Computed values

| formula | symmetry | functional | result |
|---|---|---|---|
| BaAg3 | Pmma | r2SCAN+rVV10 | E_f -0.16 eV atom⁻¹ |
| Al2LiB4N | R-3m | r²SCAN | bulk modulus B 156 GPa |